Calculations on Sc4Au3Cu intermetallic (space group P4/mmm, No. 123) (+1.5% biaxial strain in the (001) plane) with r²SCAN (remark: doubtful) yield a strain energy per atom of 4.047 meV/atom.
With PET-OMat-S+D3(BJ) (machine-learned potential), we obtain for ordered ZrS0.2Se1.8 (space group P3m1, No. 156) (-1% biaxial strain in the (0001) plane) a strain energy per atom of 1.916 meV/atom and an average in-plane stress (tensile positive) of -1.306 GPa.
Calculations on MgLaNi2Ga2 intermetallic (space group P-3m1, No. 164) (+2.4% biaxial strain in the (0001) plane) with vdW-DF-C09 (remark: doubtful) yield a strain energy per atom of 12.92 meV/atom.
With GGA-PBEsol, we obtain for silver aluminum sulfide (AgAlS2) (space group Pna21, No. 33) (+3% uniaxial strain along [001]) a strain energy per atom of 5.190 meV/atom and a longitudinal stress in uniaxial tension (+) or compression (−) of 2.720 GPa.
Calculations on ordered Al0.5Ga0.5PTe2Se2 (space group P1, No. 1) (-0.5% uniaxial strain along [100]) with MACE-MPA-0 (machine-learned potential) yield a strain energy per atom of 0.077 meV/atom and a longitudinal stress in uniaxial tension (+) or compression (−) of -0.156 GPa.
With rVV10, we obtain for CCl3F3Ge (space group C2/m) (+3% uniaxial strain along [100], other dimensions held) a strain energy per atom of 1.033 meV/atom and a longitudinal stress in uniaxial tension (+) or compression (−) of 0.480 GPa.
With MACE-MPA-0 (machine-learned potential), we obtain for VReFe4 (space group F-43m) (-1% biaxial strain in the (001) plane) a strain energy per atom of 2.883 meV/atom and an average in-plane stress (tensile positive) of -3.933 GPa.
With rigid-ion Morse (force field), we obtain for Ruddlesden-Popper TiSr2O4 (space group I4/mmm, No. 139) (+1.5% shear strain between [110] and [001]) a strain energy per atom of 0.475 meV/atom and a shear stress of 0.766 GPa.
With r²SCAN+D3(BJ), we obtain for AsSb5 (space group Cm, No. 8) (-0.8% biaxial strain in the (001) plane) a strain energy per atom of 0.550 meV/atom and an average in-plane stress (tensile positive) of -0.373 GPa.
With PET-OMat-S (machine-learned potential), we obtain for Pt3In2 (space group P63/mmc) (-3% uniaxial strain along [1-100]) a strain energy per atom of 10.08 meV/atom and a longitudinal stress in uniaxial tension (+) or compression (−) of -5.596 GPa.
Calculations on Ni3In intermetallic (space group Pm-3m, No. 221) (+4.5% shear strain between [001] and [110]) with PET-OMat-S (machine-learned potential) yield a strain energy per atom of 7.540 meV/atom and a shear stress of 4.065 GPa.
Calculations on Sn2S3Se (space group P3m1) (+2% biaxial strain in the (0001) plane) with r²SCAN+D3(BJ) yield a strain energy per atom of 8.439 meV/atom and an average in-plane stress (tensile positive) of 2.821 GPa.
With GGA-PBEsol, we obtain for indium fluoride (In2F3) (space group C2/m, No. 12) (+1.5% biaxial strain in the (001) plane, other dimensions held) a strain energy per atom of 1.279 meV/atom and an average in-plane stress (tensile positive) of 1.273 GPa.
Calculations on MnCo2Pt8 intermetallic (space group C2/m, No. 12) (-3% biaxial strain in the (100) plane, other dimensions held) with PET-OMat-S (machine-learned potential) yield a strain energy per atom of 34.70 meV/atom and an average in-plane stress (tensile positive) of -13.44 GPa.
Calculations on thallium tin chloride (Tl2SnCl6) (space group Fm-3m, No. 225) (-0.75% biaxial strain in the (001) plane) with PET-OMat-S (machine-learned potential) yield a strain energy per atom of 0.176 meV/atom and an average in-plane stress (tensile positive) of -0.130 GPa.
With vdW-DF-C09, we obtain for rock-salt RbF (space group Fm-3m, No. 225) (+1% uniaxial strain along [001]) a strain energy per atom of 0.417 meV/atom and a longitudinal stress in uniaxial tension (+) or compression (−) of 0.618 GPa.
Calculations on 2H delafossite GaCuO2 (+1% uniaxial strain along [0001]) with GGA-PBEsol yield a strain energy per atom of 1.401 meV/atom and a longitudinal stress in uniaxial tension (+) or compression (−) of 4.238 GPa.
With PET-OMat-S (machine-learned potential), we obtain for Ti3Se4 (space group C2/m) (+1.5% uniaxial strain along [001]) a strain energy per atom of 0.926 meV/atom and a longitudinal stress in uniaxial tension (+) or compression (−) of 0.978 GPa.
Calculations on B2SbAs (space group Cm, No. 8) (+1% uniaxial strain along [100]) with PET-OMAD-S (machine-learned potential) yield a strain energy per atom of 1.060 meV/atom and a longitudinal stress in uniaxial tension (+) or compression (−) of 2.122 GPa.
Calculations on ordered Ni3Si0.5Ge0.5 (space group P4/mmm, No. 123) (-1% uniaxial strain along [100]) with OFR2 yield a strain energy per atom of 0.879 meV/atom and a longitudinal stress in uniaxial tension (+) or compression (−) of -2.327 GPa.
With r²SCAN, we obtain for ordered In0.2Ga0.2Al0.6Sb (space group R3m, No. 160) (-1.5% biaxial strain in the (0001) plane) a strain energy per atom of 5.138 meV/atom and an average in-plane stress (tensile positive) of -1.831 GPa.
With rVV10, we obtain for C6H8Al2O4 (space group P-1) (+2% uniaxial strain along [001]) a strain energy per atom of 0.092 meV/atom and a longitudinal stress in uniaxial tension (+) or compression (−) of 0.140 GPa.
Calculations on cadmium zirconium nitride (CdZrN2) (space group I41/amd, No. 141) (+1.5% uniaxial strain along [001], other dimensions held) with PET-OMAD-S (machine-learned potential) yield a strain energy per atom of 1.597 meV/atom and a longitudinal stress in uniaxial tension (+) or compression (−) of 2.715 GPa.
Calculations on RuAl2 (space group I4/mmm) (+1.5% biaxial strain in the (100) plane) with GGA-PBEsol yield a strain energy per atom of 6.015 meV/atom and an average in-plane stress (tensile positive) of 4.687 GPa.